Task: estimate the ωB97X-D3(BJ) result for the gas-phase abstraction Al(CH3CH(CH3)O)(CH3)2 + OH → Al(CH3CH(CH2)O)(CH3)2 + H2O.
Answer: q_Hirshfeld(Al) in product 1 0.60 e, O-H distance (new bond, second product) 0.96 Å, O–H Mayer bond order in the second product (new bond) 1.00 and Hirshfeld partial charge q(O) in the second product -0.33 e